DFT results

adsorbate-free Mo(110) against non-crystalline Si₃N₄ with 4.3 NH₂ and 4.3 NH per square nanometre, initial uptake of Mo(CO)6 after the inhibitor pivalic acid (100 Pa; a layer with a one-molecule gap in each cell wherever it stays), precursor pressure of 10 Pa | transition-state theory on rev-vdW-DF2//r2SCAN+rVV10 (no better than guessing on published processes) (remark: this method missed its lab check on sticking probabilities; first steps on ideal surfaces, not a film's selectivity; one patch of a glass that a learned potential made; the slab has a lower form; this approach missed its lab check on selectivity; uptake on Mo(110) is rough) | log10 of the uptake rate ratio of Mo(110) to Si₃N₄ at 150 °C 16.4 | log10 of the uptake rate ratio of Mo(110) to Si₃N₄ at 250 °C 14.0